## cubic Y2O3 [Ia-3], Bi on Y's site, charge -2, on the Y site with 6 O at 2.25 to 2.33 Å, atom: O with 3 Y at 2.13 to 2.23 Å, 3.4 Å from the defect
HSE06 ΔSCF on r2SCAN geometries results
remark: such values missed their lab check
O 1s core-level shift relative to the perfect crystal: -1.35 eV

## amorphous SiO<sub>2</sub> (OSiMe3: 2.1 nm⁻², OH: 2.1 nm⁻²), Hf atom (in C4H13HfO4; bonded to 4 O, and to 2 O of the surface) of reacted Hf(OMe)4 (turned into C4H13HfO4 (with H from the slab, on O)), adsorbate coverage of 0.69 per nm²
HSE06 ΔSCF on r2SCAN+rVV10 geometries results
remark: not checked against measurements; one small patch, and a learned potential made the glass; the surface is metastable, as it has a lower form; other products may be lower; less sure for a transition metal in a compound
core-level hafnium 4f7/2 binding-energy shift relative to Hf bonded to 4 O in gaseous Hf(OMe)4: -0.75 eV

## a-Ga-Zn-O (cation ratio Ga:Zn = 2:1), Ga atom (with a share of the trapped electrons; neighbours O at 1.86, 1.95 and 2.01 Å; nearest metal Zn at 2.42 Å; 1.7 Å from the defect) at an O vacancy with one H 2.3 Å away (charge -1; as H on metal; the missing O was bonded to 2 Ga and 1 Zn; the metals nearest to the vacant site are Zn at 1.2 Å, Ga at 1.7 Å, Ga at 2.5 Å, Ga at 3.0 Å and Ga at 3.1 Å)
HSE06 ΔSCF on r2SCAN geometries results
remark: not checked against measurements; a learned potential made the glass; metals trap two of the electrons; without the cell's charged background, about 0.2 eV higher per unit of positive charge
Ga 2p binding energy relative to the average for gallium in the defect-free film: -0.68 eV

## InN (P63mc) with Si on 2.78% of the In sites (8.9×10²⁰ cm⁻³), periodic array of neutral dopants, at the undoped r2SCAN lattice, no spin-orbit coupling
TASK on r2SCAN geometries results
remark: not checked against measurements
band velocity at the Fermi surface normalized to the undoped band's (corrected for the dopant array's band folding): 0.99
Fermi-surface spectral weight of the unfolded band: 96 %
Si band character at E<sub>F</sub>: 0.7 %
wavefunction weight of the undoped band on the replaced atom at k<sub>F</sub>: 1.1 %

## m-zirconium(IV) oxide, Au replacing Zr (Au<sub>Zr</sub>), charge -3, atom: O with 2 Zr at 2.00 to 2.22 Å, 1 Au at 2.01 Å and 1 O at 2.45 Å, 2.0 Å from the defect
PBEsol ΔSCF on r2SCAN geometries results
remark: such values missed their lab check
O 1s XPS chemical shift vs. the equivalent site in the defect-free crystal: -0.39 eV
O 1s binding energy minus its site-averaged value in the defect-free lattice: -0.62 eV

## ZrO<sub>2</sub> (polar orthorhombic Pca2₁) doped with Ho on 6.25% of the cation sublattice and charge-balanced by vacancies on 1.56% of O sites, stress-free, one SQS (Zr<sub>30</sub>Ho<sub>2</sub>O<sub>63</sub>), homogeneous switching, polar layers become spacers and spacers become polar
DFT-LDA results
remark: the same calculation in r2SCAN+rVV10 missed its lab check; real films switch at far lower fields
E<sub>c</sub> (intrinsic, max. path slope, forward): 8.9 MV/cm
homogeneous-switching coercive field from the path's steepest slope, backward: 7.1 MV/cm

## non-crystalline In–Ga–Zn oxide with [In]:[Ga]:[Zn] = 2:1:2, In atom (bonded to 5 O; 3.85 Å from the defect) (the higher in coupling of 2 such) at an O vacancy holding one H (charge +1; as H on metal; the missing O was bonded to 2 In and 1 Ga; nearest metals In at 2.0 Å, Ga at 2.0 Å, In at 2.1 Å, Ga at 3.2 Å and Zn at 3.6 Å)
LAK on r2SCAN geometries results
remark: such values missed their lab check, which had only other elements; a learned potential made the glass; includes a lasting rearrangement of the glass
¹¹⁵In quadrupole coupling C_Q (eQV_zz/h): -147 MHz

## gaseous Cd(C17H29)2 (C17H29 has SMILES CC(C)(C)c1cc(C(C)(C)C)[c-](C(C)(C)C)c1), from the crystal with space group P21/c, 2 formula units per primitive cell
rev-vdW-DF2 results
dipole moment: 0.33 D
Cd-C bond length (avg.): 2.220 Å